First-principles data

compound & system & functional & shortest Cu-Mo distance from the solute [Å] & Bader charge of the Cu solute [e] & Voronoi volume of the Cu solute [Å³] \\
\hline
bcc Mo symmetric tilt Σ9 (114)/[1-10] GB with Cu solute & lowest-energy site, one solute atom per 0.84 nm² & r2SCAN meta-GGA & 2.52 & -0.67 & 14.3 \\